Calculated properties

S₇SeSnW₃ (P3m1)
functional: r2SCAN+rVV10
electronic DOS in a window of about ±0.4 eV centered on the Fermi energy: 0.048 states/eV per atom

BaO₈P₂Th (C2/c), Vac_O[0] (site 1 of 4), 48-atom supercell
functional: r2SCAN
average outward breathing displacement of the defect's nearest neighbours: -0.209 Å
maximum host-atom displacement Δr_max: 0.210 Å

Ge₂Ni₃SiTi₃ (P-62m), Si_Ni[0], 27-atom supercell
functional: r2SCAN
electronic DOS in a window of about ±0.4 eV centered on the Fermi energy: 0.662 states/eV per atom

Fe₅TaTi₄ (P4/mmm)
functional: r2SCAN
remark: doubtful
magnetic moment per atom: 0.1 μ_B/atom